Simulation summary

| formula | symmetry | method | enthalpy of formation [eV per atom] |
|---|---|---|---|
| Sr4Au3Al | Pmm2 | r²SCAN | -0.65 |
| dilithium tetrachlorocuprate | C2/m | r²SCAN | -1.50 |
| Ca1 H8 Y2 | Immm | r²SCAN | -0.68 |
| Cl8 K1 Pu1 Zn2 | R3̄ | r²SCAN+rVV10 | -1.89 |
| Ca1 O8 Rb3 V2 | C2/m | r²SCAN | -2.51 |
| Cu1 Ga1 Mg1 Rh1 | Pmmm | r²SCAN | -0.40 |
| Co1 Li2 Rh1 Sn2 Ti2 | P4̄m2 | r²SCAN | -0.55 |
| Li2CeNpS4 | P2/m | r²SCAN | -1.97 |
| BiNi2SbO6 | R3 | r²SCAN+U | -1.40 |
| C1 N1 Sn1 Y3 | P3̄m1 | r²SCAN | -1.02 |
| Ag1 Hg1 Rb2 | P2₁/m | r²SCAN | -0.10 |
| Ag4 Mg1 Pd4 | I4/mmm | r²SCAN | -0.19 |
| Sr2Ca(BO3)2 | C2/m | r²SCAN | -3.11 |
| CsReCl6 | C2/c | r²SCAN+rVV10 | -1.32 |
| Mo8 W3 | C2/m | r²SCAN | 0.00 |
| Mg1 Zr3 | P4/mmm | r²SCAN | 0.02 |
| YCoOs | Imma | r²SCAN | -0.26 |
| Am1 Cs1 Se2 | P6₃/mmc | r²SCAN+rVV10 | -1.77 |
| Cs2TiSe3 | C2/m | r²SCAN+rVV10 | -1.49 |
| Al6 Ga2 Ru1 | P6̄2m | r²SCAN | -0.20 |
| As3 Ce1 Zn3 | Ama2 | r²SCAN | -0.69 |
| Ga6 La1 Ni6 | Immm | r²SCAN | -0.42 |
| Li3MnFeO6 | C2 | r²SCAN+U | -1.84 |
| Ba1 Ge6 Rh4 | I4̄2m | r²SCAN | -0.50 |
| Rb3Cu2MgBr9 | P-3m1 | r²SCAN+rVV10 | -1.29 |
| Pt3 Sb1 | Cmmm | r²SCAN | -0.14 |
| As1 Hf2 Rh5 | Pbam | r²SCAN | -0.91 |
| Al2 Ir2 Sc1 | P4/mbm | r²SCAN | -0.94 |
| Cu1 S4 Sc2 Tl1 | Cmcm | r²SCAN | -1.52 |
| Al3 Pt7 | C2/m | r²SCAN | -0.81 |
| As1 C1 Ti1 V1 | P6̄m2 | r²SCAN | -0.83 |
| Cl4 In1 Tl1 | I4₁/amd | r²SCAN+rVV10 | -1.32 |